{"formula": "amorphous Ni50Ta50 with one Ni atom replaced by Be", "case": "site-averaged", "xc": "RPBE on r2SCAN geometries", "remark": "the same calculation in r2SCAN missed its lab check; a learned potential made the glass; only 2 sites gave a value; sites were chosen for an easy hop of the host's atom", "activation energy of the vacancy hop relative to Ni's own (barrier difference less binding) [eV]": 0.29}